DFT results

crystal  system  theory  remark  cation Bader charge averaged over cation layer 1 on both sides (layer 1 = outermost) [e]  cation Bader charge averaged over cation layer 2 on both sides (layer 1 = outermost) [e]  cation Bader charge averaged over cation layer 3 on both sides (layer 1 = outermost) [e]  cation Bader charge averaged over cation layer 4 on both sides (layer 1 = outermost) [e]  cation Bader charge averaged over cation layer 5 on both sides (layer 1 = outermost) [e]
unsupported (-111) nanosheet comprising 10 cationic layers of m-HfO₂ (P21/c)  clean surface  r2SCAN+rVV10  not checked against measurements  2.62  2.66  2.65  2.66  2.66